Calculations on Al-site Rh (RhAl) in gallium aluminum phosphide (Ga3AlP4) in P-43m, No. 215 (chemically ordered alloy) with r2SCAN (remark: this charge state isn't settled) yield a Bader charge of the Rh atom in charge state -1 of 0.03 e and a Bader charge of the Rh atom in charge state -2 of -0.10 e.
With r2SCAN, we obtain for Rh on Al's site in InAlP2 in P-4m2 a Bader charge of the Rh atom in charge state +2 of 0.03 e and a Bader charge of the Rh atom in charge state +1 of 0.05 e.